Within HISS, a B_i center in monoclinic HfO2 [P21/c] (N↑ − N↓ equivalent to 0 μB at q = -1 and 1 μB at q = -2) (remark: one charge is never the lowest (negative U); this method missed its lab check) is found to have a transition level above valence band (-1/-2) of 5.82 eV and a transition level below conduction band (-1/-2) of 0.75 eV. A Vac_C center in 4H-SiC [P63mc] (energetically preferred configuration in each charge state) was studied in hybrid DFT (HSE06) (remark: not checked against measurements), where its transition level above valence band (+1/0) equals 1.76 eV, its pressure coefficient of the transition level's height above the valence band (+1/0) equals -5 meV/GPa and its pressure coefficient of the transition level's depth below the conduction band (+1/0) equals 8 meV/GPa. an adatom of Fe on free-standing monolayer 2H-WS2 was studied in dielectric-dependent range-separated hybrid r²SCAN (remark: such values missed their lab check), where its transition level above valence band (+1/0) equals 1.74 eV, its transition level below conduction band (+1/0) equals 1.19 eV and its transition level relative to the vacuum level (+1/0) equals -4.69 eV. Mo-site In in free-standing 2H-MoS2 single layer was studied in r²SCAN+rVV10 (remark: such values missed their lab check), where its transition level above valence band (+1/0) equals -0.02 eV, its transition level below conduction band (+1/0) equals 1.79 eV, its transition level relative to the vacuum level (+1/0) equals -6.18 eV, its transition level above valence band (0/-1) equals 1.13 eV, its transition level below conduction band (0/-1) equals 0.64 eV and its transition level relative to the vacuum level (0/-1) equals -5.03 eV. Y on Si's site in beta-Si3N4 [P63/m] (net spin 1 μB at charge -2 and 0 μB at charge -3, in a metastable form at charge -2) was studied in DFT (r2SCAN) (remark: one charge is never the lowest (negative U); this method missed its lab check), where its transition level above valence band (-2/-3) equals 4.43 eV and its transition level below conduction band (-2/-3) equals 0.56 eV. Within DD-RSH-CAM, an As_F center in trigonal YOF (remark: the host's gap may be too wide) is found to have a transition level above valence band (+4/+2) of 4.04 eV, a transition level below conduction band (+4/+2) of 4.48 eV, a transition level above valence band (+2/0) of 4.57 eV, a transition level below conduction band (+2/0) of 3.95 eV, a transition level above valence band (0/-1) of 5.22 eV and a transition level below conduction band (0/-1) of 3.31 eV. The H_i–F_O center in α-quartz SiO2 (energetically preferred configuration in each charge state) was studied in DD-r²SCAN (remark: the pair may not be bound; not checked against measurements), where its transition level above valence band (+2/0) equals 4.66 eV, its pressure coefficient of the transition level's height above the valence band (+2/0) equals 110 meV/GPa and its pressure coefficient of the transition level's depth below the conduction band (+2/0) equals 19 meV/GPa. Within DFT (r2SCAN), the Vac_O–Al_Zn center in InGaZnO4 [P2/m] (with an ordered cation distribution, O site with local environment 3 In + 1 Zn, mean neighbour distance 2.12 Å, net spin moment 1 μB when the charge is +2 and 0 μB when it is +1, in a metastable geometry when it is +1) (remark: one charge is never the lowest (negative U); the pair isn't bound at some charges; this method missed its lab check) is found to have a transition level above valence band (+2/+1) of 1.50 eV and a transition level below conduction band (+2/+1) of 0.29 eV. A Hg_Zr center in monoclinic ZrO2 (N↑ − N↓ equivalent to 1 μB at q = -3 and 0 μB at q = -4) was studied in HISS (remark: one charge is never the lowest (negative U); it has rearranged away from the named sites; this method missed its lab check), where its transition level above valence band (-3/-4) equals 4.47 eV and its transition level below conduction band (-3/-4) equals 1.67 eV. Within DD-r²SCAN, Ge on N's site in wurtzite GaN [P63mc] (net spin 2 μB at charge +1 and 1 μB at charge 0) is found to have a transition level above valence band (+1/0) of 1.53 eV and a transition level below conduction band (+1/0) of 2.16 eV. A W_Al center in wurtzite AlN was studied in hybrid DFT (HSE06) (remark: spin-orbit coupling matters here, and is left out; less sure for a partly filled d or f shell; the host's gap may be too narrow), where its transition level above valence band (+3/+2) equals 1.66 eV, its transition level below conduction band (+3/+2) equals 3.94 eV, its transition level above valence band (+2/+1) equals 2.26 eV, its transition level below conduction band (+2/+1) equals 3.34 eV, its transition level above valence band (+1/0) equals 4.07 eV and its transition level below conduction band (+1/0) equals 1.53 eV. the C-on-Se substitutional defect in suspended monolayer 2H-WSe2 subjected to 2% equibiaxial tension was studied in r²SCAN+rVV10+SOC (remark: such values missed their lab check), where its transition level above valence band (0/-1) equals 0.92 eV, its transition level below conduction band (0/-1) equals 0.24 eV and its transition level relative to the vacuum level (0/-1) equals -4.24 eV. Within r²SCAN with HSE06 band edges, a Hf_Si center in diamond cubic Si [Fd-3m] (remark: not converged with the cell's size; spin-orbit coupling matters here, and is left out; less sure for a partly filled d or f shell; a charge may not be stable) is found to have a transition level above valence band (+2/+1) of 0.04 eV, a transition level below conduction band (+2/+1) of 1.10 eV, a transition level above valence band (+1/0) of 0.26 eV and a transition level below conduction band (+1/0) of 0.88 eV. Within hybrid DFT (HSE06), a Sn_Hf center in HfSiO4 [I41/amd] (energetically preferred configuration in each charge state) (remark: not checked against measurements) is found to have a transition level above valence band (0/-2) of 5.10 eV, a pressure coefficient of the transition level's height above the valence band (0/-2) of 63 meV/GPa and a pressure coefficient of the transition level's depth below the conduction band (0/-2) of -39 meV/GPa. A Ta_Zr center in HfZrO4 [P21] (chemically ordered alloy) was studied in G0W0@r²SCAN + r²SCAN relaxation energies (remark: spin-orbit coupling matters here, and is left out; less sure for a partly filled d or f shell; the host's gap may be too narrow; not converged with the cell's size; not checked against measurements), where its transition level above valence band (+1/0) equals 4.80 eV. Sn-substitutional Ga in freestanding ML 1T-SnSe2 was studied in hybrid DFT (HSE06) (remark: the defect holds the carrier little better than the perfect sheet does; such values missed their lab check), where its transition level above valence band (+2/+1) equals 0.11 eV, its transition level below conduction band (+2/+1) equals 1.41 eV and its transition level relative to the vacuum level (+2/+1) equals -6.47 eV. N on C's site next to N on C's site in C [Fd-3m] (in its lowest form at each charge) was studied in DFT (r2SCAN), where its transition level above valence band (+1/0) equals 0.87 eV, its pressure coefficient of the transition level's height above the valence band (+1/0) equals 2 meV/GPa and its pressure coefficient of the transition level's depth below the conduction band (+1/0) equals 3 meV/GPa. an extra Mg atom in amorphous Si2N2O (mean over cells' lowest sites) was studied in PBEsol on r²SCAN geometries (remark: not checked against measurements; a learned potential made the glass; the guest binds to a flaw of the glass in some cells; this method may prefer other sites), where its transition level above valence band (+2/0) equals 1.22 eV.